Calculated properties

[HSE06 hybrid DFT] Sr2Au in Pnnm, no. 58: ΘD (elastic) = 140.4 K
[DFT (PBEsol)] β-Ga2Se3 in Cc: ΘD (elastic) = 234.4 K